Computed values

Crystal & Case & Theory & Remark & Result \\
\hline
amorphous InGaZnO4 of low density (4.75 g/cm³) & nearest metal to an H on metal at an O vacancy holding one H (charge +1) & HSE06 ΔSCF on r²SCAN geometries & not checked against measurements; a learned potential made the glass; some sites include a lasting rearrangement of the glass & 1σ width of the Ga 2p core-level shift (CLS) distribution for the 12 sites where that species is Ga 0.31 eV; 1σ width of the In 3d core-level shift (CLS) distribution for the 7 sites where that species is In 0.22 eV \\
non-crystalline Ga2O3 & metal atom (of those within 4 Å) whose 1s level changes most at an O vacancy (charge +2) & HSE06 ΔSCF on r²SCAN geometries & not checked against measurements; a learned potential made the glass; some sites aren't minima in HSE06; some sites include a lasting rearrangement of the glass & 1σ width of the Ga 2p core-level shift (CLS) distribution for the 16 sites where that species is Ga 0.48 eV \\
a-InGaZnO (In:Ga:Zn = 1:1:4) & nearest metal to an H on metal at interstitial H (charge -1) & HSE06 ΔSCF on r²SCAN geometries & not checked against measurements; a learned potential made the glass; some sites include a lasting rearrangement of the glass; most sites probably have a lower form & 1σ width of the Ga 2p core-level shift (CLS) distribution for the 4 sites where that species is Ga 0.36 eV; 1σ width of the Zn 2p core-level shift (CLS) distribution for the 10 sites where that species is Zn 0.16 eV \\
a-InGaZnO (In:Ga:Zn = 3:1:2) & nearest metal to an H on metal at interstitial H (charge -1) & r²SCAN ΔSCF & not checked against measurements; a learned potential made the glass; some sites aren't minima in HSE06; some sites include a lasting rearrangement of the glass; most sites probably have a lower form & 1σ width of the Ga 2p core-level shift (CLS) distribution for the 4 sites where that species is Ga 0.22 eV; 1σ width of the Zn 2p core-level shift (CLS) distribution for the 10 sites where that species is Zn 0.25 eV \\
amorphous In-Ga-Zn oxide (In:Ga:Zn = 4:2:3) & nearest metal to an H on metal at an O vacancy holding one H (charge -1; with two electrons trapped on metals) & r²SCAN ΔSCF & not checked against measurements; a learned potential made the glass; some sites may ionize in a larger cell; some sites include a lasting rearrangement of the glass; most sites are probably less stable than at charge +1 & 1σ width of the Ga 2p core-level shift (CLS) distribution for the 5 sites where that species is Ga 0.13 eV \\
a-InGaZnO (In:Ga:Zn = 1:4:1) & nearest metal to an H on metal at interstitial H (charge -1) & LAK ΔSCF on r²SCAN geometries & not checked against measurements; a learned potential made the glass; some sites include a lasting rearrangement of the glass; most sites probably have a lower form & 1σ width of the Ga 2p core-level shift (CLS) distribution for the 6 sites where that species is Ga 0.18 eV \\
a-InGaZnO (In:Ga:Zn = 2:1:1) & metal with a share of the trapped electrons at interstitial H (charge -1; with two electrons trapped on metals) & HSE06 ΔSCF on r²SCAN geometries & not checked against measurements; a learned potential made the glass; some sites may ionize in a larger cell; some sites aren't minima in HSE06; most sites include a lasting rearrangement of the glass; most sites are probably less stable than at charge +1 & 1σ width of the Ga 2p core-level shift (CLS) distribution for the 5 sites where that species is Ga 0.29 eV \\
a-InGaZnO (In:Ga:Zn = 1:3:6) & nearest metal to an H on metal at an O vacancy holding one H (charge +1) & r²SCAN ΔSCF & not checked against measurements; a learned potential made the glass; some sites include a lasting rearrangement of the glass & 1σ width of the Ga 2p core-level shift (CLS) distribution for the 8 sites where that species is Ga 0.26 eV \\
amorphous In-Ga-Zn oxide (In:Ga:Zn = 2:2:1) & nearest metal to an H on metal at interstitial H (charge -1) & HSE06 ΔSCF on r²SCAN geometries & not checked against measurements; a learned potential made the glass; some sites include a lasting rearrangement of the glass; most sites probably have a lower form & 1σ width of the Ga 2p core-level shift (CLS) distribution for the 10 sites where that species is Ga 0.27 eV; 1σ width of the Zn 2p core-level shift (CLS) distribution for the 7 sites where that species is Zn 0.40 eV \\
amorphous In-Ga-Zn oxide (In:Ga:Zn = 1:3:2) & metal with a share of the trapped electrons at an O vacancy holding one H (charge -1; with two electrons trapped on metals) & LAK ΔSCF on r²SCAN geometries & not checked against measurements; a learned potential made the glass; some sites may ionize in a larger cell; some sites aren't minima in HSE06; some sites include a lasting rearrangement of the glass; most sites are probably less stable than at charge +1 & 1σ width of the Ga 2p core-level shift (CLS) distribution for the 14 sites where that species is Ga 0.34 eV \\
amorphous oxide of In and Ga in the atomic ratio 1:1 & nearest metal to an H on metal at an O vacancy holding one H (charge -1; with two electrons trapped on metals) & HSE06 ΔSCF on r²SCAN geometries & not checked against measurements; a learned potential made the glass; some sites may ionize in a larger cell; most sites are probably less stable than at charge +1 & 1σ width of the Ga 2p core-level shift (CLS) distribution for the 7 sites where that species is Ga 0.19 eV \\
amorphous In-Ga-Zn oxide (In:Ga:Zn = 2:3:1) & nearest metal to an H on metal at an O vacancy holding one H (charge -1; with two electrons trapped on metals) & LAK ΔSCF on r²SCAN geometries & not checked against measurements; a learned potential made the glass; most sites may ionize in a larger cell; some sites include a lasting rearrangement of the glass; most sites are probably less stable than at charge +1 & 1σ width of the Ga 2p core-level shift (CLS) distribution for the 6 sites where that species is Ga 0.24 eV \\